Simulation summary

When Sc_Al (6-fold site) in Cu2Al3 [P-3m1] (1 in 27) is calculated with HSE06 (remark: doubtful: it includes the strain energy of another functional's geometry), the substitution energy is 0.15 eV.

We ran PBEsol on CuZn8 [I4/mmm] and found that its density of states within about 0.2 eV of the Fermi level is 0.326 states/eV per atom.